Computed values

Crystal & Space group & System & Theory & Remark & Result \\
\hline
Sn₄SiGe₃ & Pmm2 & shear strain of +6.75% between the [001] and [100] directions & r2SCAN+SOC & - & density of states within about 0.2 eV of the Fermi level 0.090 states/eV per atom \\
Mo₆Ta & R3̄m & (0001) plane strained biaxially by -2% & DFT-PBEsol & - & density of states within about 0.2 eV of the Fermi level 0.492 states/eV per atom; energy relative to the unstrained cell 16.46 meV/atom; mean in-plane stress, positive in tension -8.598 GPa \\
SnAu₃CaGe & P6̄m2 & - & N12-SX & - & density of states within about 0.2 eV of the Fermi level 0.354 states/eV per atom \\
L21 GaFe₂Mn & - & - & DFT (LDA) & not the ground state & density of states within about 0.2 eV of the Fermi level 0.511 states/eV per atom; mean Fermi velocity 1.412 10⁵ m/s; spin polarisation near the Fermi level 76.06 %; largest spin moment on one atom 2.164 μB \\